Simulation summary

- perovskite SrZrO3 with 2 Nb for Zr and 1 Sr vacancy in 8 formula units, lowest arrangement found, stress-free, space group P1: r2SCAN+rVV10 (remark: not checked against measurements) maximum O displacement from the ideal position 0.50 angstrom